Simulation summary

body-centered cubic sulfur hexafluoride, under 6 GPa pressure
functional: LC-ωPBE
theoretical direct band gap: 15.52 eV

NaAgTlAlS4 in I-4
functional: HSEsol
theoretical direct band gap: 2.332 eV

BeHg4MgSe6 in P3m1, no. 156
functional: HSE06
theoretical direct band gap: 0.422 eV

Cu3La2O6Y in C2/m, no. 12, under biaxial strain of +1.5% in the (001) plane
functional: HSE06
theoretical direct band gap: 3.919 eV